DFT results

BaCdBiP [I4/mmm] by r²SCAN+rVV10 => cell volume per atom 29.2 Å3/atom